At the DFT (r2SCAN) level, HfGeO4 (#141) shows a static relative permittivity of 14.

According to DFT (r2SCAN), ilmenite ZnSnO3 (under biaxial strain of +1.5% in the (0001) plane) has a static relative permittivity of 15.

At the DFT (r2SCAN) level, Be3Zn3S5Se (#156) shows a static relative permittivity of 8.

According to DFT (PBEsol), BaCdS2 (#166) has a static relative permittivity of 7.

According to DFT (PBEsol), ordered Sn0.5Si0.5O2 (#20) has a static relative permittivity of 5.

According to DFT (PBEsol), Fr2Ga2As2O (#12) (remark: doubtful) has a static relative permittivity of 14.

At the DFT (PBEsol) level, LiAg2La3O6 (C2/m) shows a static relative permittivity of 13.

At the DFT (r2SCAN) level, RbScO2 (#194) ([1-100] axis strained uniaxially by +2%) shows a static relative permittivity of 18.

At the DFT (r2SCAN) level, HfSi2O6 (#8) shows a static relative permittivity of 14.

At the DFT (PBEsol) level, SrCa2N2 (#164) shows a static relative permittivity of 28.

At the DFT (r2SCAN) level, BaHOCl (#186) shows a static relative permittivity of 7.

At the DFT (r2SCAN) level, 10H-ZnS ((0001)-plane biaxial strain: -2.4%, cell clamped out of plane) shows a static relative permittivity of 8. Measurements on ZnS (sphalerite, F-43m) find a static permittivity of 8.32 (single crystal, clamped (constant strain)).

According to DFT (r2SCAN), Na2CdI4 (#65) has a static relative permittivity of 8.

At the DFT (PBEsol) level, Sc4SnO8 (#12) (lattice fixed to that of Sc4GeO8) shows a static relative permittivity of 14.

At the DFT (r2SCAN) level, Rb2CaCl2I2 (#139) (under biaxial strain of -1% in the (001) plane) shows a static relative permittivity of 7.

According to DFT (r2SCAN), BaCdBO3F (#174) (lattice fixed to that of BaZnBO3F) has a static relative permittivity of 12.